Calculated properties

F at the asymmetric Σ75 52.2° GB with planes (3 -4 0)/(2 -11 10) in face-centred cubic Cu, lowest-energy configuration from the search, coverage 8.34 nm⁻²
functional: RPBE
remark: not checked against measurements; the solute changed the boundary's structure
mean solute segregation energy relative to the most stable bulk Cu site (negative for binding): -1.39 eV